formula  theory  remark  migration barrier of the pair of substitutional Ge and a vacancy on Rh sites [eV]
diffusion of germanium in bulk rhodium  DFT (PBEsol)  the same calculation in r2SCAN missed its lab check  1.63